r2SCAN+rVV10 predicts that a gain peak (mostly the symmetric N-H stretch of hydrogen-bonded NH2 bonded to two Si) in the infrared difference spectrum (after less before, reacting groups only, field normal to the surface, 20 cm-1 line width) of the step N-MoF5* + NH3 → N-MoF4(NH2)* + HF (earlier: MoF6 binds at N-H and loses F as HF; one surface proton had also moved) on NH2/NH-terminated β-Si3N4(0001) (6.0 NH2 nm⁻², 6.0 NH nm⁻²) (computational cell 1.5 nm² in area) (remark: such values missed their lab check in r2SCAN+rVV10; the product may have lower forms) has a ν̃_harm of 3126 cm-1.
rev-vdW-DF2 gives the band of the bend of OH bonded to Si (mixed with the Si-O stretch of OH bonded to Si; motion of the slab's own bonds; the higher in wavenumber of 2 such; one mode per cell) at the reacting site before the step O-H* + O-Hf(NEtMe)3* → (O)2Hf(NEtMe)2* + HNEtMe (earlier: Hf(NEtMe)4 binds at O-H and loses NEtMe as HNEtMe) on amorphous SiO2 surface with 4.1 OH groups per nm² (computational cell 1.5 nm² in area) (remark: such values missed their lab check in r2SCAN+rVV10; one small patch, and a learned potential made the glass) a ν̃_harm of 1035 cm-1.